(101) surface of α-cristobalite SiO2 with 4.9 Q³ silanols/nm², band of the Si-O stretch of O bonded to Hf and Si (mixed with the bend of OH bonded to Hf and Si; one mode per cell) at the reacting site after the step O-HfCl3* + N2H4 → O-HfCl2(NHNH2)* + HCl (earlier: HfCl4 binds at O-H and loses Cl as HCl), 1.6 nm² cell / GGA-PBEsol (remark: not checked against measurements; another conformer than in r2SCAN+rVV10; the product may have lower forms) / IIR per cell (E ⊥ surface) 140 km/mol
4H-SiC (P63mc), pair made of a Mg atom occupying a Si lattice site and a Be atom occupying a Si lattice site, in its lowest form at each charge / HSEsol (remark: the spin is unsure; not checked against measurements) / relaxation volume at charge -1, Fermi level at the top of the valence band 5.1 Å³ / charge-state -1 relaxation volume, Fermi level pinned to the conduction band edge 4.7 Å³ / ∂E^f/∂ε_biax, (001) plane, tensile ε > 0, q = -1, EF = VBM -2 meV/% / rate of change of the formation energy with uniaxial-stress tensile strain along [100], q = -1, Fermi energy at the valence band edge, lowest value over orientations -75 meV/% / upper limit over orientations of the formation energy vs. tensile strain slope, uniaxial stress along [100], charge -1, Fermi energy at the valence band edge 94 meV/%
pristine Al(111), ordered monolayer of the phosphonic acid C12H27O3P (R-PO(OH)2 → RPO3* + H2, R = dodecyl), 4.84 molecules per nm², 1 per cell / optB88-vdW on rev-vdW-DF2 geometries (remark: not checked against measurements; a thicker slab binds a little more weakly; the molecules pull a cation off the surface, and may etch it) / ΔE_rxn per molecule (vs uncoated surface + gas, negative if favourable) -5.68 eV
SiHF3 adsorbed on Si-terminated HfSi(210) (axes b < c < a) / rev-vdW-DF2 (remark: some starts fell apart, so it may be short-lived) / adsorption-induced change in zero-point energy -0.01 eV / net charge of the adsorbed species by Bader analysis -0.82 e / ΔΦ upon adsorption (1 adsorbate per 1.07 nm²) 0.66 eV / highest unscaled harmonic adsorbate frequency ω_max 1484 1/cm
amorphous Ga-Zn-O with Ga:Zn = 1:5, O atom (neighbours Zn at 1.96 Å (which has 4 O), Zn at 1.99 Å (3 O), Zn at 2.06 Å (4 O), Zn at 2.10 Å (5 O); 2.49 Å from the defect) at an O vacancy (charge 0; the missing O was bonded to 1 Ga and 2 Zn; nearest metals Zn at 1.6 Å, Zn at 1.6 Å, Ga at 1.6 Å, Zn at 3.2 Å and Zn at 3.4 Å) / HSE06 ΔSCF on r²SCAN geometries (remark: not checked against measurements; a learned potential made the glass) / O 1s chemical shift in binding energy, referenced to the average of all O sites in the defect-free film -0.42 eV
BN (P63/mmc), layered hexagonal structure, in tension along [2-1-10], other stresses relaxed / r²SCAN+rVV10 / B-N bond length (most elongated bond of this type) under a tensile strain of 12.5% 1.562 Å / B-N bond length (most elongated bond of this type) under a tensile strain of 15% 1.589 Å / B-N bond length (most elongated bond of this type) under a tensile strain of 17.5% 1.617 Å / B-N bond length (most elongated bond of this type) under a tensile strain of 18.8% 1.631 Å / B-N bond length (most elongated bond of this type) under a tensile strain of 20% 1.645 Å / B-N bond length (most elongated bond of this type) under a tensile strain of 22.5% 1.674 Å
corundum (Al2O3), pair made of an O vacancy defect and a C atom occupying an O lattice site, net spin 0 μB at charge +2 and 1 μB at charge +1, in a metastable form at charge +1 / HISS (remark: it has rearranged away from the named sites; a lower electronic state was found; such values missed their lab check) / photon energy of vertical emission on electron capture at charge +2, if radiative 2.24 eV / vertical optical ionization energy, electron to the conduction band, initial charge state +1 7.81 eV / Eem for hole capture at q = +1 (vertical, if radiative) 1.63 eV / vertical valence-band-to-defect transition energy, initial charge +2 7.20 eV
C_Si defect near the polar-face SiO2/4H-SiC interface, 2.1 Å into the amorphous SiO2 from interface 1, the Si face, (0001), of 4H-SiC against SiO2, at a site bonded to 4 O, Fermi level at the VBM of 4H-SiC, against graphite and Si / r²SCAN (remark: one site in one model; not checked against measurements) / formation energy for a defect charge of +1 8.29 eV
cleavage of the Sn–O bond of the tin silicate cluster model SnF3-OSi(OH)3 by HF2⁻ in water, 3 further explicit waters, etchant at 1 mol/L, a path on which the metal first binds the new group / r²SCAN-D4/SMD//B3LYP-D4 (remark: this method missed its lab check; the metal has fewer neighbors than in many solids, so may react far more easily than its film; the metal may hold too few waters; ωB97M-V's barriers on metals are below measured ones; forms with a further bridge, which can be much lower, were left out) / Gibbs energy of activation at 25 °C taken as the largest increase from the reactants or any preceding minimum 54.8 kJ/mol / log10(k_Eyring/s⁻¹) per bond at 25 °C with 1 mol/L etchant 3.2
SiHI2 adsorbed on the silicon-terminated (112) face of tetragonal WSi2 already covered with 5.6 iodine atoms per square nanometer, 1.24 nm² cell / optB88-vdW//rev-vdW-DF2 (remark: the same calculation in rev-vdW-DF2 missed its lab check on clean surfaces; the surface itself rearranges; the layer rearranges into a higher form than its reference, and a lower one may exist; an adsorbed state may be short-lived; the layer has a lower arrangement that the search missed; may include a further rebuilding of the surface) / change in E_ads with respect to the pristine surface (positive = less strongly bound) 1.44 eV
W2C (P-31m), Ir in solid solution, rich limits set by the pure elements or spontaneous vacancies, ignoring other compounds / r²SCAN (remark: this method missed its lab check) / Q (V_W mechanism, equilibrium, W-rich, from the most stable site) 3.92 eV / Q (V_W mechanism, equilibrium, C-rich, from the most stable site) 3.88 eV
methyl-terminated OSG (SiCOH) with Me/Si ≈ 0.33 (Si30C10O55H30 cell), one HCl molecule, at one cell's bottleneck, centred 1.07 Å from the nearest atom of the undisturbed glass, closest contact H to O 1.76 Å, at the transition state / r²SCAN+rVV10 (remark: the glass is a bond-switching model; one of the path's saddles is unconfirmed, so the barrier may be too low; the top is approximate, as no saddle converged) / atoms-in-molecules (AIM) net molecular charge -0.02 e / bond length of the molecule 1.303 Å / largest single-atom displacement of the glass network 1.83 Å / distortion energy of the glass matrix 0.59 eV
O diffusion along the coincidence interface of Ir(111) with N-terminated wurtzite AlN(000-1), matched at 4:3 surface cells, rotated by 30°, AlN strained by 1% and 1% / RPBE (remark: the same calculation in r2SCAN missed its lab check; an idealized interface; metastable, as the host can rebuild around the defect) / sum of migration energy along [-101] and any defect formation energy 0.81 eV / sum of migration energy along [1-21] and any defect formation energy 0.81 eV / activation energy in the easiest direction minus the bulk value -1.82 eV / ΔQ + E_seg for the direction of lowest activation energy, with ΔQ = Qgb − Q_bulk -3.75 eV
β-Ga2O3 (C2/m), Si on Ga's site next to Ti on Ga's site, charge +1, at a 4-fold site of Ga and a 6-fold site of Ga, Cs symmetry / r²SCAN / ⟨d(Si–O)⟩ over 4 O neighbors of the defect Si 1.650 Å / total spin moment m_spin 1 Bohr magnetons
hafnon (HfSiO4), pair made of an Al atom occupying a Si lattice site and an Al atom occupying a Si lattice site, in its lowest form at each charge / HSE (remark: the pair may not be bound; not checked against measurements) / relaxation volume at charge -2, Fermi level at the top of the valence band 10.8 Å³ / charge-state -2 relaxation volume, Fermi level pinned to the conduction band edge 2.9 Å³ / ∂E^f/∂ε_biax, (001) plane, tensile ε > 0, q = -2, EF = VBM -80 meV/% / rate of change of the formation energy with uniaxial-stress tensile strain along [100], q = -2, Fermi energy at the valence band edge, lowest value over orientations -39 meV/% / upper limit over orientations of the formation energy vs. tensile strain slope, uniaxial stress along [100], charge -2, Fermi energy at the valence band edge -38 meV/%
Mo3Si (Pm-3n), Cl at a vacancy trap on the Si sublattice, Cl next to 12 Mo / r²SCAN / lowest of the three local vibrational mode energies of Cl (host atoms fixed) 15 meV / Cl vibrational energy ħω (middle of three modes, frozen host lattice) 15 meV / vibrational quantum hν of Cl in a rigid host (stiffest of three modes) 26 meV
Ru(0001), with a quarter layer of O in hcp hollows (2×2), band of the wag of CH2 bonded to C and two Ru (mixed with the rock of CH3 bonded to C; one mode per cell) at the reacting site after the step ZnEt2 → ZnEt* + Et*, 1.0 nm² cell / r²SCAN+rVV10 (remark: the product may have lower forms) / fraction of the band's vibrational character from the assigned motion 47 %
the reactant complex of the gas-phase oxidative addition Mo(CH2CHCHCH2)2 + H2O → MoH(CH2CHCHCH2)2(OH), triplet / ωB97M-V//ωB97X-D3(BJ) (remark: not checked against measurements) / enthalpy change from the free reactants at 298 K -39.1 kJ/mol
hydroxylated m-HfO2(-111) with terminal and bridging OH coverages of 2.3 and 2.3 nm⁻², surface O atom (bonded to Hf, and to Hf of the adsorbate; accepting an H bond from O; level with the adsorbate-free surface's top heavy atom) beside the adsorbed product of the step O-Hf(C5H5)(NMe2)2* + O → O-Hf(C5H5)(NMe2)(NMeCH2)* + OH (earlier: HfCp(NMe2)3 binds at O-H and loses NMe2 as HNMe2), coverage 0.76 per nm² / r²SCAN on r²SCAN+rVV10 geometries (remark: the product may have lower forms) / atoms-in-molecules (AIM) charge on O in the ground state -1.25 e / Bader atomic charge q(O) in the core-hole final state, hole charge counted -0.76 e
In-Ga-Zn oxide (amorphous, 1:3:6 metal atomic ratio), Ga atom (bonded to 4 O at 1.82 to 1.91 Å), defect-free, quenched sample 8 / r²SCAN (remark: such values missed their lab check; a learned potential made the glass) / ⁷¹Ga quadrupolar coupling constant C_Q 16.0 MHz / quadrupolar asymmetry 0.37
hexagonal La2O3 (P-3m1), interstitial H next to interstitial H, charge 0, C2h symmetry, local vibrational mode: the highest of 4, mainly a stretch of H-H / PBEsol at r²SCAN's lattice / harmonic vibrational wavenumber 3906 1/cm
oxygen interstitial close to the amorphous HfO2/amorphous In2O3 interface, 0.3 Å into the amorphous HfO2 from interface 2, bonded to 1 Hf + 2 O at charge +2, bonded to 3 Hf at charge -2, Fermi level at the VBM of amorphous In2O3, against O2 molecules / HSE (remark: one site in one model; not converged with the cell's size; its depth differs with its charge; not checked against measurements) / formation energy for a defect charge of -1 2.78 eV
intermediate in the aqueous cleavage of the Ge-H bond of Ge(GeH3)3-H (a cluster model of germanium) by OH⁻ with N(CH3)4⁺, 3 further explicit waters, etchant at 1 mol/L, its parts already together, direct path with no adduct; at this point: with the bond broken and a new group on the center / B3LYP-D4/C-PCM / length of the Ge–H bond to the leaving group 3.493 Å / d(Ge–O) of the new bond 1.834 Å / entering group–reaction centre–leaving group bond angle 40 °
isolated Au(ads) on biaxially strained Ag(111) (ε = −1.5%, compressive) / transition-state theory on PBEsol with r²SCAN+rVV10's prefactor (remark: not checked against measurements) / hop frequency per pathway in the easiest direction at 25 °C 5.3e+10 s⁻¹
amorphous Ga-Zn-O with Ga:Zn = 2:1, Zn atom (bonded to 4 O; 3.30 Å from the defect) at an O vacancy holding two H (charge 0; as two H on metals; the missing O was bonded to 2 Ga and 1 Zn; nearest metals Ga at 2.0 Å, Zn at 2.0 Å, Ga at 2.3 Å, Ga at 3.2 Å and Ga at 3.2 Å) / LAK on r²SCAN geometries (remark: such values missed their lab check; a learned potential made the glass) / ⁶⁷Zn NQCC (C_Q) -21.1 MHz
In-Ga-Zn oxide (amorphous, 2:1:2 metal atomic ratio), O atom (bonded to 2 In and 2 Zn; to 2 In and 1 Zn without the defect; 3.90 Å from the defect) at interstitial H (charge -1; as a hydroxyl; nearest metals In at 2.6 Å, In at 2.7 Å, Ga at 2.7 Å, In at 2.8 Å and In at 3.0 Å) / r²SCAN (remark: such values missed their lab check; a learned potential made the glass; it may ionize in a larger cell; metals trap two of the electrons, and in HSE06 such forms are almost never as stable as charge +1; includes a lasting rearrangement of the glass) / NQCC C_Q for ¹⁷O 3.47 MHz / quadrupolar asymmetry 0.44
chlorine diffusion along the CSL heterointerface of Cu(111) and β-phase Si3N4(0001), matched at 9:1 surface cells, rotated by 0°, Si3N4 strained by -0.3% and -0.3% / r²SCAN (remark: this method missed its lab check; an idealized interface) / sum of migration energy along [-101] and any defect formation energy 1.61 eV / sum of migration energy along [1-21] and any defect formation energy 1.61 eV
TiO2(001) (anatase, hydroxylated, terminal OH at 4.7 nm⁻²), surface Ti atom (bonded to 5 O, and to O of the adsorbate; 1.6 Å below the adsorbate-free surface's top heavy atom; Ti-O 1.69 to 2.60 Å, Ti-adsorbate O 2.02 Å) beside the adsorbed product of the step OH* + MeSO3H → O3SMe* + H2O, coverage 0.78 per nm² / r²SCAN ΔSCF on r²SCAN+rVV10 geometries (remark: its lab check passed, but had no case like this; the real surface's full reconstruction is left out; its calibration, in a metal, may not carry over; the product may have lower forms; less sure for a transition metal in a compound) / Ti 2p3/2 core ionization energy (relative to the vacuum level of the surface with no adsorbate, calibrated using one experimental peak) 463.18 eV
the gas-phase dissociation CrCp(CO)(NO)⁺ → Cr(CO)(NO) + Cp⁺ / ωB97M-V//ωB97X-D3(BJ) (remark: not checked against measurements; a ground state's spin is unsure; spin-contaminated) / dissociation energy at 0 K 4.78 eV
bare TiN (100) substrate, N atom (in C6H14N; bonded to 2 C, and to Ti of the surface) of the adsorbed product of the step SiH3(NiPr2) → SiH3* + NiPr2*, coverage 0.86 per nm² / PBEsol ΔSCF on r²SCAN+rVV10 geometries (remark: not checked against measurements; the product may have lower forms) / N 1s CLS (reference: N bonded to 2 C and Si in SiH3(NiPr2) gas, WF of the adsorbate-free surface added) -3.17 eV
O vacancy with 2 N in place of 2 O beside it near the interface of Al2O3 on As-terminated In0.5Ga0.5As(001), 1.0 Å into the amorphous Al2O3 from interface 1, the upper As-terminated (001) face of In0.5Ga0.5As against Al2O3 / r²SCAN (remark: one site in one model; includes a wider rearrangement of the stack; its depth differs with its charge; not checked against measurements) / ΔE of passivation with N2 and O2 molecular references at EF = E_midgap(In0.5Ga0.5As), negative = exothermic 6.43 eV
polar orthorhombic (Pca21) HfO2 with N on 3.12% of the anion sites and H on 3.12% of the anion sites, stress-free, Hf32O60N2H2 cell, uniform polarization reversal through the tetragonal structure / r²SCAN (remark: the same calculation in r2SCAN+rVV10 missed its lab check; real films switch at far lower fields) / theoretical intrinsic coercivity from the steepest slope of the polarization-reversal path, forward 18.1 MV/cm / theoretical intrinsic coercivity from the steepest slope of the polarization-reversal path, backward 13.6 MV/cm